DFT results

Within r2SCAN+rVV10, the (1 1 0) surface plane of Bi(TeO3)I (space group #14) (outermost layer O, subsurface O (out of TeO2), Te, TeO (out of TeO2) and O) is found to have a mean tensile surface stress (τ_11 + τ_22)/2 of 0.0 N/m.